{"compound": "Mg2AgAlSe4", "space_group": "I-42m", "system": "(100) facet, 5.9 Å thick film", "method": "DFT (r2SCAN)", "γ_surf [J m⁻²]": 0.74}